Simulation summary

Task: estimate the harmonic free energies on rev-vdW-DF2 result for an adlayer of atomic N on Co/Si-terminated CoSi2(110) (1.21 nm² cell) (remark: not checked against measurements; rough, and ignores reactions).
Answer: θeq(200 °C, 10 Pa N2) 0.0 per nm², θeq(300 °C, 10 Pa N2) 0.0 per nm² and θeq(400 °C, 10 Pa N2) 0.0 per nm²